First-principles data

compound & space group & method & atomic volume [Å^3/atom] \\
\hline
NbTiMo4 & Cmm2 & DFT (r2SCAN) & 16 \\
Nb2SrPb3O9 & No. 164 & AM05 & 16 \\
SnMg3S4 & No. 123 & PET-OMAD-S (machine-learned potential) & 19 \\
Mo5Ta3 & No. 123 & PET-MAD-S 1.6 (machine-learned potential) & 17 \\